Computed values

Q: What does DFT-r2SCAN give for RhCu2Zn4 (I4/mmm, no. 139)?
A: The DOS near EF (about ±0.2 eV) is 0.314 states/eV per atom.

Q: What does DFT-PBEsol give for YPb2BiO6 (C2/m)?
A: The volume per atom is 15 Å³ per atom.